Calculated properties

## Ga3 Sn2 (R-3m, No. 166)
r²SCAN results
resistivity times mean free path along worst axis: 7.57 ×10⁻¹⁶ Ω m²

## Au1 Be3 Rh2 (P4/mmm, No. 123)
r²SCAN results
resistivity times mean free path along worst axis: 22.4 ×10⁻¹⁶ Ω m²

## Au5 Ni1 Zn6 (Immm, No. 71)
r²SCAN results
resistivity times mean free path along worst axis: 10.5 ×10⁻¹⁶ Ω m²

## Ag1 Pt2 Si4 (R-3m, No. 166)
r²SCAN results
resistivity times mean free path along worst axis: 37.1 ×10⁻¹⁶ Ω m²

## C1 Ni1 Sc2 Zn1 (P4/mmm, No. 123)
r²SCAN results
resistivity times mean free path along worst axis: 17.0 ×10⁻¹⁶ Ω m²

## Au3 Ba2 Ge4 Pt1 (P-4m2, No. 115)
r²SCAN results
resistivity times mean free path along worst axis: 42.2 ×10⁻¹⁶ Ω m²

## Pt3 Rh2 Se10 (P-3m1, No. 164)
r²SCAN+rVV10 results
resistivity times mean free path along worst axis: 226 ×10⁻¹⁶ Ω m²

## Fe2Ni3Al (Cmmm)
r²SCAN results
resistivity times mean free path along worst axis: 11.8 ×10⁻¹⁶ Ω m²
spin polarisation of current: 65 %

## Ni2 Te1 Y2 (P-6m2, No. 187)
r²SCAN results
resistivity times mean free path along worst axis: 98.1 ×10⁻¹⁶ Ω m²
spin polarisation of current: 21 %

## Ta1 W3 (Immm, No. 71)
r²SCAN results
resistivity times mean free path along worst axis: 11.8 ×10⁻¹⁶ Ω m²

## Au4 Ba3 Ge4 (Immm, No. 71)
r²SCAN results
resistivity times mean free path along worst axis: 35.3 ×10⁻¹⁶ Ω m²

## Sc3Ni3Si (C2/m)
r²SCAN results
resistivity times mean free path along worst axis: 39.7 ×10⁻¹⁶ Ω m²